Computed values

According to r²SCAN, a W_Hf center in hexagonal HfB2 (1 out of 8) has a substitution energy of 2.88 eV.
At the AM05 level, a Nb_Ti center in intermetallic TiMnFe4 (No. 216) (1 out of 4) (remark: doubtful: it includes the strain energy of another functional's geometry) shows a substitution energy of 0.26 eV.
According to r²SCAN, a Sn_Al center in intermetallic SrGa2Al (No. 62) (1 out of 8) has a substitution energy of 0.04 eV.
At the GGA-PBEsol level, an As_Pd center (4-fold site) in palladium silicide (Pd2Si) (No. 157) (1 out of 18) shows a substitution energy of 3.07 eV.
According to HSE, a Bi_S center (site 3 of 3) in Zn5S3Te2 (No. 160) (1 out of 12) (remark: doubtful: it includes the strain energy of another functional's geometry) has a substitution energy of 3.23 eV.
According to r²SCAN, Bi substituting for Sb in Ga4GeSb2Se (I-42m) (1 in 10) has a substitution energy of 0.55 eV.
At the r²SCAN level, a Ge_Bi center in francium silver bismuth iodide (Fr2AgBiI6) (No. 225) (1 out of 4) (remark: doubtful) shows a substitution energy of 1.23 eV.
According to rMS-RPBEl, a Cd_Ga center in intermetallic UGa3 (No. 221) (1 out of 24) (remark: doubtful: it includes the strain energy of another functional's geometry) has a substitution energy of 1.08 eV.
At the MACE-MPA-0 (machine-learned potential) level, a Bi_Mg center in magnesium copper tin sulfide (MgCuSnS4) (No. 74) (1 out of 4) shows a substitution energy of 1.14 eV.
At the r2SCAN+SOC level, an As_N center in barium palladium copper nitride (Ba2PdCuN) (No. 123) (1 out of 6) shows a substitution energy of 0.19 eV.
According to HSE, a Ti_Sc center (next to 6 Cl) in Sc7BCl12 (No. 148) (1 out of 14) (remark: doubtful: it includes the strain energy of another functional's geometry) has a substitution energy of -0.25 eV.
According to r2SCAN+rVV10, a Mn_Hf center in 1T-HfS2 (No. 164) (1 out of 9) has a substitution energy of 3.56 eV.